compound, symmetry, system, theory, remark, ⁵⁹Co Fermi contact coupling constant [MHz], anisotropic ⁵⁹Co hyperfine parameter b (A∥ = a + 2b) [MHz]
antiferrodistortive SrTiO3, -, "Co incorporated on the Ti sublattice, charge -1, spin 2, about C1 symmetry, nucleus: Co with 6 O at 1.85 to 2.03 Å, part of the defect and with the most spin", r2SCAN on HSE06 geometries, "transition-metal guests' couplings missed their lab check; the ground state is unsure; some of the distortion may be the host's own; the orbital term is left out, and may be large; in a test radical the isotropic part was over 25% off the all-electron value", -133, 40.8
anatase TiO2, "I4_1/amd, #141", "Co incorporated on the Ti sublattice, charge +1, spin 1, about Cs symmetry, nucleus: Co with 6 O at 1.77 to 1.94 Å, part of the defect and with the most spin", HSE06, "transition-metal guests' couplings missed their lab check; a lower, rearranged state exists; the orbital term is left out, and may be large", -84.2, -82.7
bixbyite In2O3, "Ia-3, #206", "Co incorporated on the In sublattice, charge -1, spin 3/2, on the In site with 6 O at a mean 2.19 Å, about C2 symmetry, nucleus: Co with 6 O at 2.09 to 2.24 Å, part of the defect and with the most spin", PBEsol on HSE06 geometries, "transition-metal guests' couplings missed their lab check; the orbital term is left out, and may be large", -136, -14.2